Simulation summary

- ordered Zr1.5Ti1.5Ir (space group R32): PBEsol+DMFT highest long-lived on-site d-electron moment in the paramagnetic (PM) phase 0.213 Bohr magnetons, largest instantaneous d-electron local moment 1.623 Bohr magnetons, effective mass enhancement 1.123
- VAu6Cu (space group Pmmm), Zn at the Cu position, sublattice concentration 1/4: PBEsol+DMFT highest long-lived on-site d-electron moment in the paramagnetic (PM) phase 3.277 Bohr magnetons, largest instantaneous d-electron local moment 3.454 Bohr magnetons